Calculated properties

Crystal  System  Method  Remark  Result
low-density amorphous InGaZnO4 (4.75 g/cm³)  Ga atom (neighbours O at 1.85, 1.88, 1.90 and 1.92 Å; H at 1.91 Å; nearest metal Ga at 3.02 Å; 1.91 Å from the defect) at an O vacancy with one H 4.1 Å away (charge 0; as H on metal; the missing O was bonded to 1 In and 2 Ga; the metals nearest to the vacant site are In at 1.7 Å, Ga at 2.3 Å, Zn at 2.3 Å, Zn at 3.8 Å and Ga at 3.8 Å)  HSE06 on r²SCAN geometries  a learned potential made the glass; this form is never the stable one in HSE06  net s spin on the atom (in its PAW sphere) 0.003 electrons; net p spin on the atom (in its PAW sphere) 0.004 electrons; net d spin on the atom (in its PAW sphere) 0.002 electrons
amorphous oxide of Ga and Zn in the atomic ratio 2:1  Zn atom (neighbours O at 1.93, 1.96, 2.00 and 2.02 Å; nearest metal Ga at 3.18 Å; 4.7 Å from the defect) at an O vacancy holding one H (charge 0; as H on metal; the missing O was bonded to 2 Ga and 1 Zn; nearest metals Zn at 1.7 Å, Ga at 2.1 Å, Ga at 2.5 Å, Ga at 3.0 Å and Ga at 3.2 Å)  LAK on r²SCAN geometries  a learned potential made the glass; it may ionize in a larger cell; this form is never the stable one in HSE06  net s spin on the atom (in its PAW sphere) 0.003 electrons; net p spin on the atom (in its PAW sphere) 0.001 electrons; net d spin on the atom (in its PAW sphere) 0.001 electrons
amorphous indium gallium zinc oxide with an atomic ratio of In:Ga:Zn = 1:1:2  O atom (neighbours In at 2.12 Å (which has 4 O), In at 2.16 Å (5 O), In at 2.32 Å (5 O), In at 2.40 Å (6 O); 2.87 Å from the defect) at an O vacancy with one H 4.3 Å away (charge 0; as H on metal; the missing O was bonded to 2 In and 2 Zn; the metals nearest to the vacant site are Zn at 1.9 Å, In at 2.1 Å, Zn at 2.2 Å, Zn at 2.6 Å and Zn at 3.2 Å)  HSE06 on r²SCAN geometries  a learned potential made the glass; it may ionize in a larger cell; this form is never the stable one in HSE06  net s spin on the atom (in its PAW sphere) 0.006 electrons; net p spin on the atom (in its PAW sphere) 0.039 electrons
amorphous oxide of In and Ga in the atomic ratio 1:2  H atom (neighbours Ga at 1.54 Å (which has 3 O), Ga at 2.08 Å (4 O); nearest O at 2.28 and 2.47 Å) at an O vacancy with one H 3.7 Å away (charge 0; as H on metal; the missing O was bonded to 3 Ga; the metals nearest to the vacant site are Ga at 1.7 Å, In at 2.2 Å, In at 2.3 Å, In at 3.0 Å and Ga at 3.4 Å)  DFT-r2SCAN  a learned potential made the glass; this form is never the stable one in HSE06  net s spin on the atom (in its PAW sphere) 0.003 electrons